DFT results

[r2SCAN+rVV10] Co2NbTe2 [No. 62]: ρ_calc = 7.77 g/cm³, formation energy ΔEcp relative to the most competing phases = 106 meV atom⁻¹, crystal binding energy relative to isolated atoms = 4.61 eV atom⁻¹, density of states at the Fermi level = 0.34 per eV per atom
[r2SCAN] Bi15O48Sc16W [No. 146]: ρ_calc = 7.35 g/cm³, formation energy ΔEcp relative to the most competing phases = 90 meV atom⁻¹, crystal binding energy relative to isolated atoms = 5.56 eV atom⁻¹
[r2SCAN] HfNiSn half-Heusler: ρ_calc = 10.54 g/cm³, formation energy ΔEcp relative to the most competing phases = -199 meV atom⁻¹, crystal binding energy relative to isolated atoms = 5.44 eV atom⁻¹ [experimental value: density 10.5 g/cm³ (AgAsMg type, powder, X-ray density)]
[r2SCAN] AlGe [P21/c]: ρ_calc = 3.93 g/cm³, formation energy ΔEcp relative to the most competing phases = 35 meV atom⁻¹, crystal binding energy relative to isolated atoms = 3.70 eV atom⁻¹
[r2SCAN] RuZr3 [No. 121]: ρ_calc = 7.57 g/cm³, formation energy ΔEcp relative to the most competing phases = 57 meV atom⁻¹, crystal binding energy relative to isolated atoms = 6.14 eV atom⁻¹, density of states at the Fermi level = 1.17 per eV per atom
[r2SCAN] CuGe2P3 [Cc]: ρ_calc = 4.37 g/cm³, formation energy ΔEcp relative to the most competing phases = -37 meV atom⁻¹, crystal binding energy relative to isolated atoms = 3.78 eV atom⁻¹ [experimental value: CuGe2P3 (phase not stated): density 4.318 g/cm³]
[r2SCAN] ILa [No. 194]: ρ_calc = 6.59 g/cm³, formation energy ΔEcp relative to the most competing phases = -7 meV atom⁻¹, crystal binding energy relative to isolated atoms = 3.85 eV atom⁻¹, density of states at the Fermi level = 0.45 per eV per atom
[r2SCAN] LiYW2O8 [P2/c]: ρ_calc = 6.73 g/cm³, formation energy ΔEcp relative to the most competing phases = -13 meV atom⁻¹, crystal binding energy relative to isolated atoms = 6.45 eV atom⁻¹ [experimental value: density 6.73 g/cm³ (wolframite type, single crystal)]
[r2SCAN] CdCu2GeS3Te [No. 8]: ρ_calc = 5.11 g/cm³, formation energy ΔEcp relative to the most competing phases = 41 meV atom⁻¹, crystal binding energy relative to isolated atoms = 3.40 eV atom⁻¹
[r2SCAN] GeSiSe4 [I-4]: ρ_calc = 4.22 g/cm³, formation energy ΔEcp relative to the most competing phases = 7 meV atom⁻¹, crystal binding energy relative to isolated atoms = 3.52 eV atom⁻¹
[r2SCAN] Sc5Se5S2 [C2/m]: ρ_calc = 4.44 g/cm³, formation energy ΔEcp relative to the most competing phases = 74 meV atom⁻¹, crystal binding energy relative to isolated atoms = 5.19 eV atom⁻¹, density of states at the Fermi level = 0.20 per eV per atom
[r2SCAN] Nb3Si [No. 82]: ρ_calc = 7.48 g/cm³, formation energy ΔEcp relative to the most competing phases = 47 meV atom⁻¹, crystal binding energy relative to isolated atoms = 6.44 eV atom⁻¹, density of states at the Fermi level = 0.69 per eV per atom [experimental value: Nb3Si (hexagonal): density 7.8 g/cm³]
[r2SCAN] Pb2O(SO4) [C2/m]: ρ_calc = 6.95 g/cm³, formation energy ΔEcp relative to the most competing phases = -13 meV atom⁻¹, crystal binding energy relative to isolated atoms = 4.37 eV atom⁻¹ [experimental value: density 6.92 g/cm³ (lanarkite, single crystal, flotation)]
[r2SCAN+U] BaCu3O4 [No. 65]: ρ_calc = 5.44 g/cm³, formation energy ΔEcp relative to the most competing phases = 9 meV atom⁻¹
[r2SCAN] Ru5ZnSi4 [R-3m]: ρ_calc = 9.09 g/cm³, formation energy ΔEcp relative to the most competing phases = -13 meV atom⁻¹, crystal binding energy relative to isolated atoms = 5.75 eV atom⁻¹, density of states at the Fermi level = 0.25 per eV per atom
[r2SCAN] LaO6ScSrTi [No. 7], NM calculation: ρ_calc = 5.47 g/cm³, crystal binding energy relative to isolated atoms = 6.79 eV atom⁻¹
[r2SCAN] Y3ScO6 [Ia-3]: ρ_calc = 4.79 g/cm³, formation energy ΔEcp relative to the most competing phases = 29 meV atom⁻¹, crystal binding energy relative to isolated atoms = 7.19 eV atom⁻¹
[r2SCAN] Ta24TiW7 [No. 69]: ρ_calc = 16.86 g/cm³, formation energy ΔEcp relative to the most competing phases = 9 meV atom⁻¹, crystal binding energy relative to isolated atoms = 7.90 eV atom⁻¹, density of states at the Fermi level = 0.90 per eV per atom
[r2SCAN] AlCuSSe [No. 9]: ρ_calc = 4.21 g/cm³, formation energy ΔEcp relative to the most competing phases = 5 meV atom⁻¹, crystal binding energy relative to isolated atoms = 4.10 eV atom⁻¹
[r2SCAN] Al2CTe [No. 122]: ρ_calc = 4.31 g/cm³, formation energy ΔEcp relative to the most competing phases = 106 meV atom⁻¹, crystal binding energy relative to isolated atoms = 4.53 eV atom⁻¹
[PBEsol] Cu3Si [P63/mmc]: ρ_calc = 7.86 g/cm³, formation energy ΔEcp relative to the most competing phases = 11 meV atom⁻¹, density of states at the Fermi level = 0.26 per eV per atom
[r2SCAN] La2PRh6 [No. 225]: ρ_calc = 9.91 g/cm³, formation energy ΔEcp relative to the most competing phases = -4 meV atom⁻¹, crystal binding energy relative to isolated atoms = 5.67 eV atom⁻¹, density of states at the Fermi level = 0.92 per eV per atom
[r2SCAN] O3SZn4 [No. 121]: ρ_calc = 5.27 g/cm³, formation energy ΔEcp relative to the most competing phases = 67 meV atom⁻¹, crystal binding energy relative to isolated atoms = 3.55 eV atom⁻¹
[r2SCAN] perovskite O3RuY: ρ_calc = 6.91 g/cm³, formation energy ΔEcp relative to the most competing phases = 76 meV atom⁻¹, crystal binding energy relative to isolated atoms = 6.23 eV atom⁻¹
[r2SCAN] O7Pa2Pr2 [No. 227]: ρ_calc = 8.43 g/cm³, formation energy ΔEcp relative to the most competing phases = 4 meV atom⁻¹
[r2SCAN] AlIr3 [No. 44]: ρ_calc = 17.88 g/cm³, formation energy ΔEcp relative to the most competing phases = 95 meV atom⁻¹, crystal binding energy relative to isolated atoms = 6.66 eV atom⁻¹, density of states at the Fermi level = 0.67 per eV per atom
[r2SCAN] Nb3Ge [P42/n]: ρ_calc = 8.34 g/cm³, formation energy ΔEcp relative to the most competing phases = 7 meV atom⁻¹, crystal binding energy relative to isolated atoms = 6.17 eV atom⁻¹, density of states at the Fermi level = 0.60 per eV per atom [experimental value: Nb3Ge (β-W type, Pm-3n): density 8.47 g/cm³ (X-ray density)]
[r2SCAN] ordered Mg0.5Hg0.5Se [No. 31]: ρ_calc = 5.73 g/cm³, formation energy ΔEcp relative to the most competing phases = 16 meV atom⁻¹, crystal binding energy relative to isolated atoms = 2.66 eV atom⁻¹
[r2SCAN] PdRh2Se4 [No. 12]: ρ_calc = 7.73 g/cm³, formation energy ΔEcp relative to the most competing phases = 46 meV atom⁻¹, crystal binding energy relative to isolated atoms = 4.02 eV atom⁻¹, density of states at the Fermi level = 0.52 per eV per atom
[r2SCAN] O54TiZr26 [No. 225]: ρ_calc = 6.16 g/cm³, formation energy ΔEcp relative to the most competing phases = 70 meV atom⁻¹, crystal binding energy relative to isolated atoms = 7.42 eV atom⁻¹
[r2SCANh] GeS32Ti15 [No. 166]: ρ_calc = 3.19 g/cm³, formation energy ΔEcp relative to the most competing phases = 39 meV atom⁻¹
[vdW-DF-cx] Ca17MgGa18Se18S27 [P3m1]: ρ_calc = 3.66 g/cm³, formation energy ΔEcp relative to the most competing phases = 34 meV atom⁻¹